First-principles data

According to HISS, silicon interstitial close to the SiO2/Si3N4 interface (in a-Si3N4 2.4 Å from interface 1, nearest neighbours 2 N + 1 O + 1 Si when q = +2, 2 N + 1 Si when q = -2) (remark: one site in one model; includes a wider rearrangement of the stack; the same calculation in HSE06 missed its lab check) has a (+2/+1) charge transition level above the VBM of amorphous Si3N4 of 1.23 eV.